Computed values

We ran LAK on r2SCAN geometries on an O atom (bonded to 1 In and 2 Ga at 1.85 to 2.12 Å) in a-InGaZnO4 obtained at a quenching rate of 270 K ps⁻¹ (quenched, defect-free, sample ID 2) (remark: such values missed their lab check; a learned potential made the glass) and found that its ¹⁷O quadrupole coupling C_Q (eQV_zz/h) is 5.15 MHz.